Ti₅As₂S (space group Pbam), substitutional O on the S site (O_S), 1 in every 4 substituted; PBEsol; density of states N(E) averaged over approximately EF ± 0.4 eV: 0.756 states/eV per atom